Simulation summary

With GGA-PBE, we obtain for LuAuGe (P63mc) (+0.75% uniaxial strain along [11-20]) (remark: doubtful) an electronic DOS in a window of about ±0.2 eV centered on the Fermi energy of 0.150 states/eV per atom.
With GGA-PBEsol, we obtain for LaFe2Ge2 (I4/mmm) an electronic DOS in a window of about ±0.2 eV centered on the Fermi energy of 0.832 states/eV per atom.
Calculations on CoFe (Cmmm) (at 6 GPa) with GGA-PBEsol yield an electronic DOS in a window of about ±0.2 eV centered on the Fermi energy of 0.920 states/eV per atom, a mean Fermi speed of 3.580 10⁵ m/s, a degree of spin polarisation around E_F of -57.70 % and a maximum atom-resolved spin moment of 2.503 μB. In the lab, CoFe (Pm-3m) at ambient pressure shows an ordered moment of 2.9 μB (for Fe, ordered alloy, neutron diffraction and magnetometer).
With GGA-PBE, we obtain for WMoN2 (P-3m1) an electronic DOS in a window of about ±0.2 eV centered on the Fermi energy of 0.448 states/eV per atom and a mean Fermi speed of 7.227 10⁵ m/s.
Calculations on a free-standing 2D crystal of ZrTe2 (+1% uniaxial strain along a shortest lattice vector, other dimensions held) with DFT-LDA yield an electronic DOS in a window of about ±0.2 eV centered on the Fermi energy of 0.302 states/eV per atom, a ΔE vs. the undeformed cell of 0.793 meV atom⁻¹ and a σ_2D (uniaxial, tensile positive) of 0.443 N/m.
With GGA-PBE, we obtain for L12 MnPt3 (Pm-3m) (at 12 GPa) an electronic DOS in a window of about ±0.2 eV centered on the Fermi energy of 0.781 states/eV per atom, a mean Fermi speed of 4.196 10⁵ m/s, a degree of spin polarisation around E_F of 32.52 % and a maximum atom-resolved spin moment of 3.662 μB. In the lab, MnPt3 (Cu3Au type, Pm-3m) at ambient pressure shows an ordered moment of 3.64 μB (for Mn).
With GGA-PBE, we obtain for AuAg2Sb2 (Aea2) (remark: doubtful) an electronic DOS in a window of about ±0.2 eV centered on the Fermi energy of 0.274 states/eV per atom.
Calculations on Hf2NbN3 (P-3m1) with PW91 yield an electronic DOS in a window of about ±0.2 eV centered on the Fermi energy of 0.320 states/eV per atom.
Calculations on a free-standing 2D crystal of ReW3Se6Te2 with r2SCAN meta-GGA yield an electronic DOS in a window of about ±0.2 eV centered on the Fermi energy of 0.187 states/eV per atom.
With PW91, we obtain for fcc Ta an electronic DOS in a window of about ±0.2 eV centered on the Fermi energy of 1.205 states/eV per atom and a mean Fermi speed of 5.703 10⁵ m/s.
Calculations on MgGa2As2 (Cmmm) with DFT-LDA (remark: doubtful) yield an electronic DOS in a window of about ±0.2 eV centered on the Fermi energy of 0.374 states/eV per atom.
Calculations on ZrTi4N5 (I4/m) (+2% biaxial strain in the (001) plane) with revPBE yield an electronic DOS in a window of about ±0.2 eV centered on the Fermi energy of 0.457 states/eV per atom.
Calculations on CsCl-type PdLi (Pm-3m) with DFT-LDA yield an electronic DOS in a window of about ±0.2 eV centered on the Fermi energy of 0.352 states/eV per atom and a mean Fermi speed of 7.548 10⁵ m/s.
With r2SCAN meta-GGA, we obtain for TaSiC2 (R3m) an electronic DOS in a window of about ±0.2 eV centered on the Fermi energy of 0.366 states/eV per atom and a mean Fermi speed of 3.741 10⁵ m/s.
With rev-vdW-DF2, we obtain for PtCuAl4 (P4/mmm) (at 6 GPa) an electronic DOS in a window of about ±0.2 eV centered on the Fermi energy of 0.339 states/eV per atom.
With GGA-PBEsol, we obtain for LiPd2Sn (Fm-3m) an electronic DOS in a window of about ±0.2 eV centered on the Fermi energy of 0.397 states/eV per atom, a mean Fermi speed of 8.640 10⁵ m/s, a direction-averaged ω_p of 7.466 eV and a mean ρ_0 × λ over crystal directions of 8.123 10⁻¹⁶ Ω m².
With GGA-PBE, we obtain for HfMoCO (P3m1) an electronic DOS in a window of about ±0.2 eV centered on the Fermi energy of 0.386 states/eV per atom and a mean Fermi speed of 2.396 10⁵ m/s.
Calculations on CoSe (P63/mmc) (-3.6% uniaxial strain along [0001], other dimensions held) with r2SCAN meta-GGA yield an electronic DOS in a window of about ±0.2 eV centered on the Fermi energy of 0.775 states/eV per atom, a ΔE vs. the undeformed cell of 11.88 meV atom⁻¹ and a uniaxial stress (+ tensile, − compressive) of -7.787 GPa.
Calculations on K2MoCl6 (Fm-3m) with GGA-PBEsol yield an electronic DOS in a window of about ±0.2 eV centered on the Fermi energy of 0.542 states/eV per atom and a degree of spin polarisation around E_F of 100 %.
With GGA-PBE, we obtain for Ni4HCl (P2/m) an electronic DOS in a window of about ±0.2 eV centered on the Fermi energy of 1.200 states/eV per atom, a degree of spin polarisation around E_F of -55.01 % and a maximum atom-resolved spin moment of 0.509 μB.
Calculations on TiOHCl (Pmm2) (+1.6% biaxial strain in the (001) plane) with DFT-LDA yield an electronic DOS in a window of about ±0.2 eV centered on the Fermi energy of 0.616 states/eV per atom, a mean Fermi speed of 1.731 10⁵ m/s, a degree of spin polarisation around E_F of -17.87 % and a maximum atom-resolved spin moment of 0.160 μB.
With GGA-PBE, we obtain for NiCu2Zn (P4/mmm) (at 8 GPa) an electronic DOS in a window of about ±0.2 eV centered on the Fermi energy of 0.273 states/eV per atom and a mean Fermi speed of 6.479 10⁵ m/s.
Calculations on IrAu3N (Pm-3m) with GGA-PBE yield an electronic DOS in a window of about ±0.2 eV centered on the Fermi energy of 0.816 states/eV per atom.
With GGA-PBEsol, we obtain for LaScNiO4 (I4mm) (at 6 GPa) an electronic DOS in a window of about ±0.2 eV centered on the Fermi energy of 0.258 states/eV per atom, a degree of spin polarisation around E_F of -59.73 % and a maximum atom-resolved spin moment of 0.271 μB.